DFT results

When the reaction Ru(EtCp)2 → C14H17Ru* + H* (by C-H scission; Ru(EtCp)2 = bis(ethylcyclopentadienyl)ruthenium) at a full inhibitor layer of 3-hexyne (bound by hexyne → C6H9* + ½ H2; 3.2 per nm²), less one molecule per cell, on pristine Ru(0001) (1.57 nm² cell) is calculated with r2SCAN+rVV10, the reacting C-H distance at the transition state is 1.55 angstrom, the reacting H-Ru distance at the transition state is 1.71 angstrom and the reacting C-Ru distance at the transition state is 2.29 angstrom.

When the gas-phase ion-pair formation e⁻ + BMe2(NEtMe) → BMe2⁻ + NEtMe⁺ (rearranged) + e⁻ is calculated with r2SCAN-D4//ωB97X-D3(BJ) (remark: not checked against measurements), the 0 K thermochemical threshold energy is 10.37 eV.

We ran rev-vdW-DF2 on a single I-for-Nb substitution in the uppermost atomic plane of Nb(110) (I relaxes off the site) (remark: this method missed its lab check on pure metals) and found that its reaction energy for substituting I for Nb, consuming HI(g) and yielding ½ H2(g) and Nb(s) is -1.75 eV and its energy change on moving the impurity to this site from an equivalent site 4.6 Å below the surface is -2.60 eV.

We ran rev-vdW-DF2 on the splitting of adsorbed SiH2Cl2 into adsorbed SiH2Cl and one chlorine adatom on Si-terminated CoSi2(111) with silicon predeposited at an areal density of 16.1 atoms/nm² (1.12 nm² cell) (remark: this method missed its lab check on clean surfaces' barriers; the clean surface was searched harder than the layer; it binds differently on the clean surface) and found that its transition-state energy relative to that on the clean surface, both referenced to the gas phase is -0.08 eV.

When S_O in m-hafnium oxide (charge -1, spin 1/2, on the O site with 3 Hf at a mean 2.08 Å, about C1 symmetry, nucleus: Hf with 6 O at 2.14 to 2.26 Å and 1 S at 2.39 Å, with the most spin) is calculated with HSE06, the Voronoi spin population of the atom is 0.326 electrons, the PAW-sphere s spin population of the atom is 0.002 electrons, the l = 1 component of the spin population in the atom's PAW sphere is 0.003 electrons and the d-projected spin magnetization within the atom's PAW sphere is 0.294 electrons.

When gaseous Ti(NHMe)(NMe2)3 is calculated with PBE0-D3(BJ), the magnitude of the dipole moment is 0.48 D, the energy of the highest occupied molecular orbital is -5.82 eV, the theoretical HOMO-LUMO energy gap is 5.41 eV, the ZPVE is 781.8 kJ mol⁻¹, the standard molar entropy at 298 K is 594 J/(mol K) and the ω of the strongest IR band (harmonic) is 2966 1/cm.

When the reaction O-H* + SiMe3Cl → O-SiMe3* + HCl (first ligand exchange) on α-cristobalite SiO2(101) with 4.9 single Si-OH groups per nm² (1.63 nm² cell) is calculated with transition-state theory on ωB97M-V//r2SCAN+rVV10 with a CCSD(T) cluster correction (remark: r2SCAN+rVV10 missed its lab check on barriers), the log10 of the surface reaction rate constant in s⁻¹, starting from the adsorbed state, at 300 °C is 1.7 and the log10 of the surface reaction rate constant in s⁻¹, starting from the adsorbed state, at 400 °C is 3.2.

We ran HSE06 on Ag_Si in diamond cubic silicon in Fd-3m, No. 227 (charge 0, spin 1/2, about Cs symmetry, nucleus: Si with 4 Si at 2.35 to 2.37 Å, 2.35 Å from the atom with the most spin, mean of 2 alike) (remark: not the lowest state that a search found; not HSE06's ground state; may be spin-contaminated; sensitive to the k-mesh; rough, as it's sensitive to the k-mesh; the isotropic part lacks core polarization) and found that its smallest-magnitude principal value of the ²⁹Si hyperfine tensor is 14.4 MHz, its intermediate-magnitude principal value of the ²⁹Si hyperfine tensor is 15.6 MHz and its silicon-29 hyperfine interaction along the principal axis of strongest coupling is 24.4 MHz.

We ran r2SCAN on a Zn atom (bonded to 4 O; 3.73 Å from the defect) at an O vacancy holding two H (charge 0; as two H on metals; the missing O was bonded to 2 In and 1 Ga; nearest metals Ga at 1.8 Å, In at 2.3 Å, In at 2.4 Å, Ga at 3.2 Å and Ga at 3.4 Å) in low-density non-crystalline InGaZnO4 (mass density 5.24 g/cm³) (remark: not checked against measurements; a learned potential made the glass; with the core hole its sign may differ) and found that its Zn 1s BE shift (initial state only) vs. mean Zn BE of the defect-free film is 0.18 eV and its ΔEB(Zn 1s, initial state) with respect to the same site in the defect-free cell is 0.18 eV.

When an O atom (bonded to 4 Hf at 2.11 to 2.33 Å; 6.0 Å into the amorphous HfO2 from the interface) in a stack of amorphous InGa3Zn2O8 with an amorphous HfO2 overlayer is calculated with HSE06 (remark: one small model of the interface), the net charge on O from ground-state IAO population analysis is -0.80 e.

When a Ge atom (bonded to 1 H at 1.52 Å and 3 Ge at 2.41 to 2.50 Å; 0.7 Å into the Ge from the interface) in a stack of Al2O3/Ge(001) stack is calculated with PBEsol ΔSCF on HSE06 geometries (remark: atoms' shifts narrowly missed their lab check; one small model of the interface), the ΔEB(Ge 2p) referenced to the average line position inside the germanium is -0.39 eV, the initial-state Ge 2p core-level shift with respect to the average line position in the Ge interior is -0.46 eV and the final-state contribution to the Ge 2p core-level shift relative to the mean line inside the germanium is 0.07 eV.

We ran r2SCAN+rVV10 on one H2 molecule in organosilicate glass (SiCOH) with CH3/Si = 1/3 (Si30C10O55H30 model) (at one cell's bottleneck, centred 2.11 Å from the nearest atom of the undisturbed glass, closest contact H to H 2.25 Å) (remark: the glass is a bond-switching model; the top is approximate, as no saddle converged) and found that its length of the diffusive jump over the energy barrier is 6.4 angstrom, its maximum net displacement of a glass atom in the jump over the barrier is 0.2 angstrom, its hopping barrier for that one jump from its shallower minimum, using coarser settings is 0.25 eV and its activation energy for that single hop out of the deeper well (coarser computational settings) is 0.27 eV.

We ran r2SCAN on the all-(111) fcc Al/rock-salt TaN/fcc Al junction with 7 atomic planes of N-terminated TaN (listed from the bottom up, matched at 16:13:16 surface cells, strained by up to 0.5%, each crystal's close-packed rows turned from the last one's by 14° then 14°, the two leads aligned) (remark: an idealized interface) and found that its interlayer distance from the underlying Al to the TaN is 1.85 angstrom, its minimum Al-N distance at the interface between the lower Al and the TaN is 1.85 angstrom and its minimum Al-Ta distance at the interface between the lower Al and the TaN is 3.27 angstrom.

When a Zn atom (bonded to 2 C) of gaseous diethylzinc (ZnEt2) (isolated molecule) is calculated with RPBE ΔSCF on r2SCAN+rVV10 geometries (remark: its lab check passed, but lacked some of these elements), the core-level Zn 2p3/2 binding-energy shift (relative to Zn bonded to 2 C in gaseous ZnMe2) is -0.28 eV.

We ran r2SCAN on PBEsol geometries on hydrogen atoms inserted at random interstitial positions in Co (cobalt) in P6_3/mmc, No. 194 (12.0 per 100 lattice sites, begun with parallel moments) (remark: this functional tends to overestimate metals' moments) and found that its magnetic moment magnitude averaged over atoms is 1.56 μ_B and its maximum absolute atomic magnetic moment is 1.85 μ_B.

When the reaction [C2H6N]* + RuCp2 → C5H5* + [C2H6N]Ru(C5H5) (RuCp2 = bis(cyclopentadienyl)ruthenium) at a full inhibitor layer of bis(dimethylamino)dimethylsilane (bound by SiMe2(NMe2)2 → SiC4H12N* + C2H6N*; 1.1 per nm²) on TiN (100), bare (1.78 nm² cell, gas at 10 Pa) is calculated with transition-state theory on rev-vdW-DF2//r2SCAN+rVV10 (remark: not checked against measurements; a structure isn't fully relaxed; an upper limit; assumes that the by-product leaves freely; from a constrained structure, not a true saddle; its electronic state is in doubt; the final products' energy is unknown; with estimated vibrations), the log₁₀ of the net reaction rate per surface site (s⁻¹) at 150 °C, side reactions ignored is -36.3, the log₁₀ of the net reaction rate per surface site (s⁻¹) at 250 °C, side reactions ignored is -29.3 and the log₁₀ of the net reaction rate per surface site (s⁻¹) at 350 °C, side reactions ignored is -24.5.

We ran ωB97M-V//ωB97X-D3(BJ) on the gas-phase dissociation Hf(MeCp)2(OMe)⁻ → Hf(MeCp)2 + OCH3⁻ (remark: not checked against measurements; a ground state's spin is unsure; more diffuse functions might bind the anion more) and found that its reaction energy for dissociation at 0 K is 3.67 eV.

We ran ωB97M-V//ωB97X-D3(BJ) on the gas-phase dissociative electron attachment e⁻ + LuMe3 → LuMe2 + CH3⁻ (remark: not checked against measurements) and found that its 0 K thermochemical threshold energy is 2.85 eV.

When gaseous ReOCl3⁻ (doublet, anion of: trichlorooxorhenium) is calculated with ωB97X-D3(BJ), the maximum Cl–Re–O valence angle is 116 degrees.

We ran HSE06 on substitutional defect As_Se in an unsupported 1T-ZrSe2 sheet one monolayer thick (remark: depends on the cell's size; not checked against measurements) and found that its neutral-defect formation energy with μ_As and μ_Se from solid As and solid Se is 2.54 eV.

When wurtzite AlN doped with 8.33% Y on the cation sites, with the dopants aligned in continuous columns along the c axis (stress-free, Al44Y4N48 cell, lowest unconstrained path found for polarization reversal in 48 formula units) is calculated with r2SCAN+rVV10, the cell volume per cation at the saddle point is 22.25 Å³, the axial ratio c/a at the transition state is 1.625 and the theoretical band gap (at the transition state) is 3.98 eV.

When Au5/Cu(111) (unreacted with the surface) is calculated with PBEsol (remark: the same calculation in r2SCAN+rVV10 missed its lab check; a larger cell may hold a lower, longer shape), the energy of the heaped or upright form less the flat-lying form is 0.51 eV.

When the gas-phase reaction AlMe2(OMe) → AlHMe2 + HCHO is calculated with transition-state theory on PBE0-D3(BJ) (remark: not checked against measurements; the saddle lies below the separated products), the common logarithm of the unimolecular rate coefficient in the high-pressure limit (s⁻¹), 200 °C is -8.5, the common logarithm of the unimolecular rate coefficient in the high-pressure limit (s⁻¹), 300 °C is -4.7 and the common logarithm of the unimolecular rate coefficient in the high-pressure limit (s⁻¹), 400 °C is -2.0.

When the gas-phase dissociative ionization e⁻ + BCl3(NMe3) → BCl3⁺ + NMe3 + 2 e⁻ is calculated with B2GP-PLYP-D3(BJ)//ωB97X-D3(BJ) (remark: not checked against measurements), the 0 K thermochemical threshold energy is 12.74 eV.

When an In atom (bonded to 6 O at 2.11 to 2.37 Å) in amorphous InGaZnO_x (In/Ga/Zn molar ratio 1/3/2) (defect-free, quenched sample 4) is calculated with r2SCAN (remark: such values missed their lab check, which had only other elements; a learned potential made the glass), the ¹¹⁵In quadrupole coupling C_Q (eQV_zz/h) is -240 MHz and the electric-field-gradient (EFG) asymmetry η is 0.75.

When Ru(Me-amd)2(CO)2 adsorbed on Al-terminated RuAl(100) (Me-amd: N,N'-dimethylacetamidinate) is calculated with detailed balance with unit sticking on rev-vdW-DF2 (remark: this method missed its lab check on binding energies), the desorption rate constant at 200 °C, log10(k/s⁻¹) is -0.9, the desorption rate constant at 300 °C, log10(k/s⁻¹) is 3.2 and the desorption rate constant at 400 °C, log10(k/s⁻¹) is 6.0.

When an O atom (bonded to 4 In; 3.49 Å from the defect) at interstitial H (charge +1; as a hydroxyl; nearest metals Zn at 2.4 Å, In at 2.6 Å, Ga at 2.6 Å, In at 2.7 Å and In at 2.8 Å) in amorphous In-Ga-Zn oxide (In:Ga:Zn = 10:1:1) is calculated with LAK on r2SCAN geometries (remark: such values missed their lab check; a learned potential made the glass), the NQCC C_Q for ¹⁷O is 2.30 MHz.

When gaseous IrMeF (name: fluoro(methyl)iridium) is calculated with ωB97M-V//ωB97X-D3(BJ) (remark: not checked against measurements; a ground state's spin is unsure), the vertical ionization potential is 9.09 eV, the IE_ad (rearranged cation structure) is 8.71 eV, the EA_v is 1.52 eV and the VDE of the rearranged anion is 2.38 eV.

When an intermediate in the gas-phase oxidative addition of H2 to Ru(CH2CHCHCH2)(CO)2 to give RuH2(CH2CHCHCH2)(CO)2 (singlet, with both the old and the new bonds) is calculated with PBE0-D3(BJ)//ωB97X-D3(BJ) (remark: not checked against measurements), the H(298 K) − ΣH(free reactants, 298 K) is -74.2 kJ mol⁻¹.

We ran DD-RSH-CAM on Si_i in rhombohedral aluminum fluoride (remark: a lower state may be missing; the host's gap may be too wide; this method missed its lab check) and found that its E(0/2+) - E_VBM is 9.45 eV, its E_CBM - E(0/2+) is 6.06 eV, its E(−/0) - E_VBM is 12.01 eV, its E_CBM - E(−/0) is 3.51 eV, its E(2−/−) - E_VBM is 13.26 eV and its E_CBM - E(2−/−) is 2.26 eV.

We ran a collision-limit estimate on PBE0-D3(BJ) on the gas-phase reaction Al(nBu)Cl2 → AlCl2 + nBu (remark: not checked against measurements) and found that its common logarithm of an upper bound on the high-pressure-limit rate constant in s⁻¹ at 200 °C is -15.5, its common logarithm of an upper bound on the high-pressure-limit rate constant in s⁻¹ at 300 °C is -9.3 and its common logarithm of an upper bound on the high-pressure-limit rate constant in s⁻¹ at 400 °C is -4.9.

When an acac adlayer on Al/Sc-terminated Al3Sc(111) (1.16 nm² cell, acac: acetylacetonate) is calculated with rev-vdW-DF2 (remark: at best metastable in rev-vdW-DF2; a forced packing, past saturation), the Φ at 5.2 adsorbates per nm² is 2.96 eV and the q_Bader per adsorbate (average, 5.2 nm⁻²) is -1.55 e.